Computed values

trigonal TaMoN2 (tantalum molybdenum nitride) (P-3m1, no. 164), (10-10) slab, film thickness 5.0 Å by r2SCAN (remark: doubtful) -> average DOS within approximately ±0.2 eV of the Fermi level 0.302 states/eV per atom
monoclinic AuSe (gold monoselenide) (C2/m, no. 12), (010) slab, film thickness 5.6 Å by PBEsol -> average DOS within approximately ±0.2 eV of the Fermi level 0.412 states/eV per atom
Pd4S (P-421c), (100) surface, 10.1 Å film by LDA -> average DOS within approximately ±0.2 eV of the Fermi level 0.851 states/eV per atom
RuTi intermetallic, (110)-oriented film, approximately 9 Å thick, with Al on the outermost Ti sites by r2SCAN -> average DOS within approximately ±0.2 eV of the Fermi level 0.473 states/eV per atom
monoclinic ordered PtGe0.5Si0.5 (P2_1/m, no. 11) by PBE -> average DOS within approximately ±0.2 eV of the Fermi level 0.263 states/eV per atom
tetragonal TiCo2Al2 intermetallic (I4mm, no. 107) by revPBE -> average DOS within approximately ±0.2 eV of the Fermi level 0.717 states/eV per atom
cubic Pd (palladium) (Fm-3m, no. 225), (110) slab, film thickness 7.0 Å by PBE -> average DOS within approximately ±0.2 eV of the Fermi level 2.317 states/eV per atom
tetragonal Mn2CoPd intermetallic (P4/mmm, no. 123), (110) slab, film thickness 8.3 Å by r2SCAN -> average DOS within approximately ±0.2 eV of the Fermi level 0.414 states/eV per atom, spin polarisation of the electronic states near the Fermi level -14.98 %, maximum local spin moment 3.979 μ_B
fluorite-type CoSi2 (Fm-3m), (110) surface, 7.5 Å film by PBEsol -> average DOS within approximately ±0.2 eV of the Fermi level 0.628 states/eV per atom
hexagonal Cu2SnBi intermetallic (P-6m2, no. 187), (11-20) slab, film thickness 8.5 Å by PBEsol (remark: doubtful) -> average DOS within approximately ±0.2 eV of the Fermi level 0.365 states/eV per atom
hexagonal ZrWC2 (zirconium tungsten carbide) (P-6m2, no. 187), (11-20) slab, film thickness 7.6 Å by PBE -> average DOS within approximately ±0.2 eV of the Fermi level 0.523 states/eV per atom
cubic MnPtAs (manganese platinum arsenide) (F-43m, no. 216), (110) slab, film thickness 4.2 Å by PBEsol -> average DOS within approximately ±0.2 eV of the Fermi level 0.699 states/eV per atom, spin polarisation of the electronic states near the Fermi level 31.76 %, maximum local spin moment 3.841 μ_B